Computed values

DFT-LDA gives the (010) orthorhombic BaSrCuO$_{3}$ surface (space group Imm2) (film 8.0 angstroms in thickness) an E$_{vac}$ − E$_{CBM}$ of 2.87 eV.